We ran r2SCAN on r2SCAN+rVV10 geometries on an N atom (in C6H18N3Ti; bonded to 2 C and Ti; one of 2 alike) of the adsorbed product of the step Ti(NMe2)4 → Ti(NMe2)3* + NMe2* on bare Ge(100) slab with p(2×2) dimer buckling (coverage 0.78 per nm²) (remark: the product may have lower forms) and found that its ground-state Bader charge of N is -1.23 e, its final-state partial charge on N from Bader analysis, including the charge of the core hole is -1.19 e, its Bader electrons gained by the adsorbate upon core-hole creation (overestimates the charge transfer) is 0.41 and its max–min spread in initial-state N 1s chemical shifts among like atoms is 0.08 eV.
When substitutional Be on the Al site next to substitutional Zr on the Al site in wurtzite aluminium nitride (P63mc, No. 186) (charge 0, atom: N with 1 Be at 1.84 Å, 2 Al at 1.87 Å and 1 Zr at 2.01 Å, 1.8 Å from the defect) is calculated with r2SCAN, the ground-state Bader charge of N is -2.15 e and the Bader charge difference Δq of N (defective minus pristine crystal) is 0.25 e.
We ran r2SCAN on r2SCAN+rVV10 geometries on an N atom (bonded to N, and to 3 Al of the surface) of intact adsorbed N2O on uncovered (111) face of aluminum (coverage 0.91 per nm²) (remark: at best metastable, as a reacted form is lower) and found that its ground-state Bader charge of N is -1.50 e, its final-state partial charge on N from Bader analysis, including the charge of the core hole is -1.30 e and its Bader electrons gained by the adsorbate upon core-hole creation (overestimates the charge transfer) is 0.69.
When In on Ga's site next to interstitial H in wurtzite GaN (P63mc) (charge -1, atom: N with 3 Ga at 1.89 to 1.95 Å and 1 In at 2.14 Å, 2.1 Å from the defect) is calculated with r2SCAN, the ground-state Bader charge of N is -1.61 e and the Bader charge difference Δq of N (defective minus pristine crystal) is 0.00 e.
When a surface N atom (bonded to 2 H and 2 Si; donating 2 H bonds to N; 1.4 Å below the adsorbate-free surface's top heavy atom) beside the adsorbed product of the step N-H* + TaCl5 → N-TaCl4* + HCl on NH2- and NH-covered beta-phase Si3N4(0001) (6.0 and 6.0 per nm², respectively) (coverage 0.67 per nm²) is calculated with r2SCAN on r2SCAN+rVV10 geometries (remark: the product may have lower forms), the ground-state Bader charge of N is -1.82 e and the final-state partial charge on N from Bader analysis, including the charge of the core hole is -1.59 e.
When an N atom (in C6H18N3Sn; bonded to 2 C and Sn, and to Cu of the surface) of reacted Sn(NMe2)4 (split into C6H18N3Sn (on Cu) and C2H6N (on Cu)) on uncovered (111) face of copper (coverage 0.67 per nm²) is calculated with r2SCAN on r2SCAN+rVV10 geometries (remark: other products may be lower), the ground-state Bader charge of N is -1.19 e, the final-state partial charge on N from Bader analysis, including the charge of the core hole is -1.17 e and the Bader electrons gained by the adsorbate upon core-hole creation (overestimates the charge transfer) is 0.61.
We ran r2SCAN on r2SCAN+rVV10 geometries on an N atom (in C8H24HfN4; bonded to 2 C and Hf; one of 3 alike) of reacted Hf(NMe2)4 (turned into C8H24ClHfN4 (with Cl from the slab, on Si)) on Cl/Si0.5Ge0.5(100)-(2×1) with two Cl per dimer, one on each atom (coverage 0.82 per nm²) (remark: one random arrangement of the alloy; other products may be lower) and found that its ground-state Bader charge of N is -1.28 e, its final-state partial charge on N from Bader analysis, including the charge of the core hole is -1.21 e, its Bader electrons gained by the adsorbate upon core-hole creation (overestimates the charge transfer) is 0.15 and its max–min spread in initial-state N 1s chemical shifts among like atoms is 0.28 eV.
We ran r2SCAN on r2SCAN+rVV10 geometries on an N atom (in a molecule with no bond to the surface; bonded to H and 2 C; accepting an H bond from O) of intact adsorbed HNEt2 on α-cristobalite SiO2(101) slab with single (Q3) silanols at a coverage of 4.9 nm⁻² (coverage 0.61 per nm²) (remark: at best metastable, as a reacted form is lower) and found that its ground-state Bader charge of N is -1.14 e, its final-state partial charge on N from Bader analysis, including the charge of the core hole is -1.17 e and its Bader electrons gained by the adsorbate upon core-hole creation (overestimates the charge transfer) is 0.11.
We ran r2SCAN on a single N atom inserted into amorphous Ta50Si20N30 (in one cell, at the most stable site, with nearby atoms Ta 2.08, Ta 2.09, Ta 2.12, Ta 2.14, Ta 2.15 Å away) (remark: a learned potential made the glass) and found that its net Bader charge of the nitrogen atom is -1.67 e, its N partial volume (approx.) is 5.1 Å3 and its max. displacement u_max of the host atoms (reached by Ta) is 0.28 Å.